First-principles data

B$_8$Hg$_9$Pr$_4$Rh$_{12}$Ru$_3$ (Cmmm, orthorhombic) | r2SCAN meta-GGA | elongation of the equilibrium crystal shape: 1.09 | Wulff shape flatness: 2.8 | Wulff area ratio A$_{hkl}$/A$_{total}$ for the dominant form: 59 % | Wulff-averaged surface energy: 0.78 J/m^2 | formation energy at a particle size of 5 nm: -0.350 eV/atom | sphericity of the Wulff shape: 0.75
As$_2$CsCuRh (I$\bar{4}$m2, tetragonal) | r2SCAN meta-GGA | γ (most stable face and termination): 0.32 J/m^2 | work function Φ for the most stable facet and termination: 0.71 eV
BaNi$_2$P$_4$ (P6$_2$22, hexagonal) | r2SCAN meta-GGA | magnetization M: 0.0 μB/atom
Pt2GaAl (P21) | r2SCAN+rVV10 | bulk modulus B$_0$: 207 GPa